DFT results

Q: What does HSE give for MgPtAu2O4 in C2/m, #12?
A: The computed least direct gap is 1.84 eV, the computed band gap with spin-orbit coupling is 1.39 eV, the density is 11.02 g/cm³ and the energy above competing phases is -14 meV/atom.

Task: estimate the r²SCAN+U result for LaBiCrO6 in Cc, #9.
Answer: magnetic moment 0.0 μB/atom

Task: estimate the r²SCAN result for Sc2Pt3Al5 in Cmc2_1, #36.
Answer: formation energy -1.1 eV/atom

Q: What does phonons at Γ and the response to a field (r²SCAN) give for stannite CuZn2InS4 in I-42m, #121?
A: The static permittivity, as AMSET was given it is 9.6 and the polar phonon's effective energy is 38 meV.

Q: What does r²SCAN give for the (0001) surface of RbScO2 in P63/mmc (remark: may be polar)?
A: The surface energy is 2.4 J/m2.

Task: estimate the r²SCAN+U result for CuCrTeO6 in P2_1, #4 (remark: the magnetic order is undecided).
Answer: largest atomic moment 1.85 μB, magnetisation 0.00 T, size of the spin polarisation at Fermi level 0.00 % and lead of parallel spins over the best other order -46 meV per magnetic atom

Q: What does r²SCAN give for the (221) surface of Ni3Cu5 in Cmmm?
A: The surface energy is 1.8 J/m2.

Task: estimate the r²SCAN result for Sc2S3 in Fddd, #70.
Answer: electronic permittivity 7.08, lowest optical vibration at Γ 80 cm⁻¹, highest vibration at Γ, with the longitudinal shift 400 cm⁻¹ and mean frequency of the polar vibrations 218 cm⁻¹